transition-state theory on HSE06-D3(BJ)//r2SCAN+rVV10 with a ωB97M-V cluster correction predicts that the reaction O-AlMe2* + AcOH → O-AlMe(OAc)* + CH4 (co-reactant's ligand exchange; following O-H* + AlMe3 → O-AlMe2* + CH4; the grafted Al is bonded to one O and one OH of the surface) on α-cristobalite SiO2(101) with 4.9 single silanols per nm² (1.63 nm² cell) (remark: r2SCAN+rVV10 missed its lab check on barriers) has a common logarithm of the rate coefficient in s⁻¹ for reaction from the adsorbed state at T = 100 °C of 8.1, a common logarithm of the rate coefficient in s⁻¹ for reaction from the adsorbed state at T = 200 °C of 9.2, a common logarithm of the rate coefficient in s⁻¹ for reaction from the adsorbed state at T = 300 °C of 10.0 and a common logarithm of the rate coefficient in s⁻¹ for reaction from the adsorbed state at T = 400 °C of 10.5.